DFT results

Task: estimate the DFT (r2SCAN) result for Fe₃CoSi₄ (space group P3).
Answer: E_f -0.34 eV atom⁻¹

Q: What does DFT (r2SCAN) give for RbTe₂O₆ (space group Fd3̄m)?
A: The E_f is -1.28 eV atom⁻¹.